formula	symmetry	method	result
Ba₆PoSe₅	C2/m, #12	r²SCAN+rVV10	mean atomic volume 38 Å3/atom
Sc₂Zr₄Ga₃C₃	C2/c, #15	DFT (r2SCAN)	shortest Zr–C bond length 2.27 angstrom; shortest Sc–C bond length 2.34 angstrom; shortest Zr–Ga bond length 2.91 angstrom
Cu₅Al₂	Cccm, #66	DFT (r2SCAN)	Cu 3d partial density of states at the Fermi level per eV per Cu atom 0.097; Al 3p partial density of states at the Fermi level per eV per Al atom 0.43
RhPd2Cu	P4/mmm	DFT (r2SCAN)	shortest Pd–Cu bond length 2.62 angstrom; shortest Rh–Pd bond length 2.74 angstrom
Sr₂IrZn₂	C2/m, #12	DFT (r2SCAN)	stiffness matrix element C44 23.3 GPa; stiffness matrix element C55 18.3 GPa; stiffness matrix element C66 19.9 GPa; stiffness matrix element C15 0.2 GPa; stiffness matrix element C25 5.5 GPa; stiffness matrix element C35 -2.7 GPa
Rb₃U₂HfTe₆	C2/m, #12	hybrid DFT (HSE06)	calculated band gap 0.0 eV
C24H40CoN2Si2	P-1	r²SCAN+rVV10	hole effective density of states (Nv) at room temperature 6.5e+20 per cm³; energy separation to the next valence band of the same spin 1.34 eV; energy offset to the valence-band maximum of the other spin channel 1.21 eV
FrIn₃Br₈	P-3m1, #164	r²SCAN+rVV10	effective mass of holes in the a–b plane 2.8 mₑ; c-axis hole effective mass 12 mₑ